Calculations on ruthenium (10-11) on Bi2Se3O10 (110) with r2SCAN+rVV10 yield a shortest distance across of 2.04 Å and an interface dipole of -0.00639 eV. With r2SCAN+rVV10, we obtain for PtAl (111) on gallium(II) sulfide (0001) a shortest distance across of 2.42 Å and an interface dipole of 0.935 eV. Calculations on δ-NbN (100) on barium zinc oxysulfide (010) with r2SCAN+rVV10 yield a shortest distance across of 2.69 Å and an interface dipole of -0.111 eV. Calculations on rhodium monotelluride (10-10) on Ca3SiO (100) with r2SCAN+rVV10 yield a shortest distance across of 2.72 Å and an interface dipole of 2.62 eV. Calculations on Pm-3m Ni3Ge(100) on Cmc21 Bi2GeO5(100) with r2SCAN+rVV10 yield a shortest distance across of 1.86 Å and an interface dipole of 1.57 eV. With r2SCAN+rVV10, we obtain for TbMg (100) on CZTSe (100) a shortest distance across of 2.63 Å and an interface dipole of -1.91 eV. Calculations on tantalum dioxide (101) on calcium monophosphide (10-10), coincidence cell 2 with r2SCAN+rVV10 yield a shortest distance across of 2.26 Å and an interface dipole of 0.735 eV. Calculations on titanium carbide (100) on magnesium tungstate (010) with r2SCAN+rVV10 yield a shortest distance across of 2.34 Å and an interface dipole of 0.665 eV. Calculations on cobalt disilicide (111) on InSbS3 (001) with r2SCAN+rVV10 yield a shortest distance across of 2.18 Å and an interface dipole of 0.0509 eV. Calculations on magnesium (0001) on scandium oxysulfide (0001) with r2SCAN+rVV10 yield a shortest distance across of 2.11 Å and an interface dipole of 0.728 eV. With r2SCAN+rVV10, we obtain for aluminum (100) on barium zinc oxysulfide (010) a shortest distance across of 2.54 Å and an interface dipole of 0.922 eV. With r2SCAN+rVV10, we obtain for aluminum (100) on lead selenide (100), coincidence cell 2 a shortest distance across of 2.65 Å and an interface dipole of 0.486 eV.